DFT results

[HSE06] CeRu₂P₂(100) surface (I4/mmm), film thickness 8.0 Å: density of states within about 0.2 eV of the Fermi energy = 0.569 states/eV per atom
[LDA] Y₄Al₂O (I4/mmm): density of states within about 0.2 eV of the Fermi energy = 0.599 states/eV per atom